DFT (PBEsol) run on Fe3Ir (P63/mmc), +1.5% biaxial strain in the (0001) plane finished: density of states within about 0.2 eV of the Fermi level = 1.233 states/eV per atom, energy relative to the unstrained cell = 10.27 meV/atom, mean in-plane stress, positive in tension = 9.919 GPa
DFT (r2SCAN) run on NbRh2Zr2 (#71), cell parameters taken from Zr2NbCo2 finished: density of states within about 0.2 eV of the Fermi level = 0.755 states/eV per atom, shear modulus (Hill average) = 50.44 GPa, Young's modulus (Hill average) = 142.3 GPa, Poisson's ratio (Hill average) = 0.410, longitudinal speed of sound in a polycrystal = 5.912 km/s, transverse speed of sound in a polycrystal = 2.306 km/s
vdW-DF-cx run on Ag4MgTi (#65), uniaxial strain ε = -1.5% along [100] finished: density of states within about 0.2 eV of the Fermi level = 0.480 states/eV per atom
DFT (r2SCAN) run on CoNi5Pt2 (#65), cell parameters taken from CoFe2Ni5 finished: density of states within about 0.2 eV of the Fermi level = 0.991 states/eV per atom, spin polarisation near the Fermi level = -69.88 %, largest spin moment on one atom = 1.888 μB
DFT (LDA) run on HfNbSTe3 (#156) finished: density of states within about 0.2 eV of the Fermi level = 0.711 states/eV per atom
DFT (PBEsol) run on W8Re (I4/mmm), on the lattice of Nb8Re finished: density of states within about 0.2 eV of the Fermi level = 0.638 states/eV per atom, shear modulus (Hill average) = 118.8 GPa, Young's modulus (Hill average) = 301.5 GPa, elastic constant C11 = 383.9 GPa, elastic constant C12 = 133.9 GPa, elastic constant C13 = 131.0 GPa
TASK run on Cd2Se3Sn2Te (#99), cell parameters taken from Pb2Sn2Se3Te finished: density of states within about 0.2 eV of the Fermi level = 0.044 states/eV per atom
WC run on AlNb2Ru4Ti (#166) finished: density of states within about 0.2 eV of the Fermi level = 0.428 states/eV per atom
DFT (PBEsol) run on hexagonal CW (#187), ε_biax = +0.75% in the (11-20) plane finished: density of states within about 0.2 eV of the Fermi level = 0.145 states/eV per atom, energy relative to the unstrained cell = 2.880 meV/atom, mean in-plane stress, positive in tension = 6.731 GPa
hybrid DFT (HSE06) run on S3Si2 (#162) finished: density of states within about 0.2 eV of the Fermi level = 0.267 states/eV per atom
r2SCAN+SOC run on Ga2NbV2 (#127), -2.4% uniaxial deformation along [110], cell otherwise fixed finished: density of states within about 0.2 eV of the Fermi level = 0.459 states/eV per atom
DFT (LDA) run on MnFe2Ni5 (Cmmm) finished: density of states within about 0.2 eV of the Fermi level = 0.990 states/eV per atom, spin polarisation near the Fermi level = -10.69 %, largest spin moment on one atom = 2.606 μB